compound & symmetry & system & functional & remark & result \\
\hline
hexagonal HfInPd(10$\bar{1}$0) surface & P$\bar{6}$2m, #189 & 13.1 Å film & DFT (LDA) & doubtful: it includes the strain energy of another functional's geometry & surface energy γ 2.09 J/m² \\
VZn5Pt3 & Imm2 & - & DFT-PBEsol & - & net magnetization 0.15 Bohr magnetons per atom \\